At the PET-OMat-S (machine-learned potential) level, Zn6S2Se3Te (space group Cm) (-3.6% uniaxial strain along [010]) shows a strain-induced change in total energy of 7.577 meV atom⁻¹ and a uniaxial stress σ (positive in tension) of -2.936 GPa. At the PET-OMat-S (machine-learned potential) level, ZrNbN2 (space group P-6m2, #187) (uniaxially strained by +4.5% along [11-20]) (remark: without LO-TO splitting) shows a top zone-centre optical mode of 628 1/cm. According to SevenNet-0 (machine-learned potential), PbHf3C3Sn (space group P3m1, #156) (at 6 GPa) (remark: doubtful: it relaxed to a cell whose proportions differ from the given one's by over 8%) has a volume of 18 Å^3/atom. At the PET-OMat-S (machine-learned potential) level, CdZn5O6 (space group P3m1, #156) (at 4 GPa) shows a volume of 13 Å^3/atom. At the PBE level, Ge2Si (space group I-4m2, #119) shows a lattice parameter a of 4.003 Å, a c-axis length of 16.98 Å, a density ρ of 4.231 g cm⁻³ and an avg. NN distance rNN of 2.444 Å. At the SevenNet-0 (machine-learned potential) level, LuNbO4 (space group P-4m2, #115) shows a frequency of the lowest Γ-point optical mode (negative values denote imaginary frequencies) of -121.7 1/cm. According to PBE, Rb4GaVF12 (space group P-3m1) has a theoretical energy gap of 1.1 eV. According to PBE+D3(BJ), RbK5Cl6 (space group C2/m, #12) has a heat of formation of -2.3 eV/atom. At the PET-OMAD-S (machine-learned potential) level, CdSnN2 (space group R3m, #160) shows a c44 of 33.00 GPa, a Poisson's ratio (Voigt–Reuss–Hill average) of 0.350, a longitudinal sound velocity vl (polycrystalline) of 4.941 km/s, a transverse elastic wave velocity in the polycrystal of 2.372 km/s and a Debye temperature ΘD from the average sound velocity of 317.1 K. According to r2SCAN+rVV10, Al2NP (space group P-6m2, #187) has a theoretical energy gap of 0.8 eV. According to mBJ, ScAlO3 (space group R32, #155) has an electron effective mass of 2.67 m_e. According to r2SCAN+rVV10, lithium formate monohydrate (LiCH3O3) (remark: doubtful) has a directional harmonic mean hole mass ⟨1/mh*⟩⁻¹ of 5.998 m_e.